DFT results

* a free-standing (011) film of 5 cation layers cut from non-polar orthorhombic (Pbcn) HfO2, indexed on a 4.9 × 5.7 × 5.2 Å cell, bare: r²SCAN+rVV10 (remark: not checked against measurements; it may have no barrier to the lower form; only metastable) average Bader charge per cation in cation layer 1 from each surface, both sides averaged 2.55 e, average Bader charge per cation in cation layer 2 from each surface, both sides averaged 2.63 e, average Bader charge per cation in cation layer 3 from each surface, both sides averaged 2.66 e
* freestanding (110)-oriented tetragonal Hf$_{0.5}$Zr$_{0.5}$O$_{2}$ (P42/nmc) thin film with a thickness of 6 cation layers, indexed on a 3.6 × 3.6 × 5.2 Å cell, Hf and Zr in alternate planes, with 1 × (3 O replaced by 2 N) on each face per 26 Å² cell: r²SCAN+rVV10 (remark: not checked against measurements; the film left that phase as it relaxed, and what it became depends on the search) layer-averaged cation Bader charge (cation layer 1, numbered from the side with the higher vacuum level) 2.47 e, layer-averaged cation Bader charge (cation layer 2, numbered from the side with the higher vacuum level) 2.57 e, layer-averaged cation Bader charge (cation layer 3, numbered from the side with the higher vacuum level) 2.67 e, layer-averaged cation Bader charge (cation layer 4, numbered from the side with the higher vacuum level) 2.67 e, layer-averaged cation Bader charge (cation layer 5, numbered from the side with the higher vacuum level) 2.57 e, layer-averaged cation Bader charge (cation layer 6, numbered from the side with the higher vacuum level) 2.47 e
* freestanding (001)-oriented tetragonal ZrO$_{2}$ (P42/nmc) thin film with a thickness of 6 cation layers, indexed on a 3.6 × 3.6 × 5.2 Å cell, with 1 × (O replaced by 2 Cl) on each face per 26 Å² cell: r²SCAN+rVV10 (remark: not checked against measurements; it may have no barrier to the lower form; only metastable) average Bader charge per cation in cation layer 1 from each surface, both sides averaged 2.56 e, average Bader charge per cation in cation layer 2 from each surface, both sides averaged 2.69 e, average Bader charge per cation in cation layer 3 from each surface, both sides averaged 2.69 e
* suspended 4-cation-layer-thick TiO$_{2}$ membrane cut parallel to the (110) plane of anatase (I41/amd), bare: r²SCAN+rVV10 (remark: not checked against measurements) average Bader charge per cation in cation layer 1 from each surface, both sides averaged 2.20 e, average Bader charge per cation in cation layer 2 from each surface, both sides averaged 2.28 e